Computed values

ordered Hf0.5Zr0.5O2 in Pc, tungsten replacing hafnium next to interstitial oxygen, polar orthorhombic phase, Hf and Zr in alternate (001) planes, charge +1, spin 1/2, about C1 symmetry, nucleus: O with 2 Zr at 2.02 to 2.16 Å and 1 Hf at 2.09 Å, 2.48 Å from the atom with the most spin by DD-PBE0 on HSE06 geometries (remark: this charge is never the stable one) -> Fermi contact hyperfine coupling a_iso of ¹⁷O -4.61 MHz, ¹⁷O anisotropic hfi parameter (A∥ − a)/2 -4.42 MHz, ¹⁷O NQCC 2.14 MHz, site spin magnetisation (Voronoi-cell integration) 0.023 electrons
HfSiO4 in I41/amd, La on Hf's site next to P on Si's site, charge -1, spin 1/2, about C1 symmetry, nucleus: O with 1 P at 1.68 Å and 2 Hf at 2.11 to 2.18 Å, 1.68 Å from the atom with the most spin by DD-PBE0 on HSE06 geometries (remark: this charge is never the stable one) -> Fermi contact hyperfine coupling a_iso of ¹⁷O -130 MHz, ¹⁷O anisotropic hfi parameter (A∥ − a)/2 -25.2 MHz, ¹⁷O NQCC -4.33 MHz, site spin magnetisation (Voronoi-cell integration) 0.159 electrons
theta-alumina, nitrogen replacing oxygen next to silicon replacing aluminum, charge +1, spin 1/2, on the Al site with 4 O at a mean 1.77 Å and the O site with 3 Al at a mean 1.79 Å, about C1 symmetry, nucleus: O with 1 Si at 1.64 Å and 2 Al at 1.97 to 1.98 Å, 2.69 Å from the atom with the most spin by r2SCAN on HSE06 geometries (remark: in a test radical the isotropic part was over 25% off the all-electron value) -> Fermi contact hyperfine coupling a_iso of ¹⁷O -3.58 MHz, ¹⁷O anisotropic hfi parameter (A∥ − a)/2 -4.34 MHz
monoclinic hafnium oxide in P21/c, magnesium replacing hafnium next to titanium replacing hafnium, charge -1, spin 1/2, about C1 symmetry, nucleus: O with 2 Hf at 2.01 to 2.02 Å and 1 Mg at 2.09 Å, 2.7 Å from the atom with the most spin by PBEsol on HSE06 geometries (remark: this charge is never the stable one) -> Fermi contact hyperfine coupling a_iso of ¹⁷O -6.77 MHz, ¹⁷O anisotropic hfi parameter (A∥ − a)/2 -15.0 MHz, ¹⁷O NQCC 1.61 MHz, site spin magnetisation (Voronoi-cell integration) 0.097 electrons